First-principles data

Crystal  Case  Method  Remark  Result
aminated monoclinic HfO2(001) (bridging NH2: 3.8 nm⁻², bridging OH: 3.8 nm⁻²)  O atom (in C6O6W; bonded to C; 3.3 Å above the adsorbate-free surface's top heavy atom; one of 3 alike) of reacted W(CO)6 (turned into C6H2NO6W (with NH2 from the slab, on Hf)), at a coverage of 0.95/nm²  PBEsol ΔSCF on r²SCAN+rVV10 geometries  its lab check passed, but had no case like this; the surface is metastable, as it has a lower form; other products may be lower  O 1s core-level binding energy (CLBE, from the surface's pre-adsorption vacuum level, aligned to one measured peak) 537.73 eV; oxygen 1s core-electron binding energy shift (ΔCEBE) from the same level in the substrate 2.91 eV
hydroxylated wurtzite ZnO(0001), with 5.6 bridging OH per nm²  O atom (in C4H13N2OSn; bonded to H and Sn, and to Zn of the surface; donating an H bond to O) of the adsorbed product of the step O-Sn(NMe2)3* + H2O → O-Sn(NMe2)2(OH)* + HNMe2 (earlier: Sn(NMe2)4 binds at O-H and loses NMe2 as HNMe2), coverage 0.92 per nm²  PBEsol ΔSCF on r²SCAN+rVV10 geometries  its lab check passed, but had no case like this; the slab has an unscreened polarization field; the slab's own field lowers the top's lines by roughly 0.2 eV against the substrate's; the product may have lower forms  O 1s core-level binding energy (CLBE, from the surface's pre-adsorption vacuum level, aligned to one measured peak) 534.30 eV; oxygen 1s core-electron binding energy shift (ΔCEBE) from the same level in the substrate 0.77 eV
α-cristobalite SiO2(101) with 4.9 single silanols per nm²  O atom (in C3H11AlNO3; bonded to 2 O) of the adsorbed product of the step O-AlH2(NMe3)* + O3 → O-AlH(NMe3)(OOOH)* (earlier: AlH3(NMe3) binds at O-H and loses H as H2), coverage 0.61 per nm²  HSE06 ΔSCF on r²SCAN+rVV10 geometries  its lab check passed, but had no case like this; the product may have lower forms; less sure, as electrons probably drifted into a level that the hole pulls down  O 1s core-level binding energy (CLBE, from the surface's pre-adsorption vacuum level, aligned to one measured peak) 541.82 eV; oxygen 1s core-electron binding energy shift (ΔCEBE) from the same level in the substrate 3.87 eV
chlorinated α-Al2O3(0001) surface with 5.1 nm⁻² terminal Cl and 5.1 nm⁻² bridging OH  surface O atom (bonded to 3 Al, and to Si of the adsorbate; 2.8 Å below the adsorbate-free surface's top heavy atom; one of 2 alike) beside the adsorbed product of the step O-H* + SiH2(NEt2)2 → O-SiH2(NEt2)* + HNEt2, at a coverage of 0.73/nm²  r²SCAN ΔSCF on r²SCAN+rVV10 geometries  its lab check passed, but had no case like this; the product may have lower forms  O 1s core-level binding energy (CLBE, from the surface's pre-adsorption vacuum level, aligned to one measured peak) 538.48 eV; oxygen 1s core-electron binding energy shift (ΔCEBE) from the same level in the substrate 0.36 eV; initial-state term of ΔEB(O 1s) relative to the substrate line 0.53 eV; final-state contribution to the O 1s core-level shift relative to the substrate peak -0.17 eV